TaPt4 in I4/m was studied in PET-MAD-S 1.6 (machine-learned potential), where its average volume per atom equals 16 Å3/atom. VH4O2Cl2 in C2/m was studied in LDA+U (remark: not the ground state), where its average volume per atom equals 12 Å3/atom.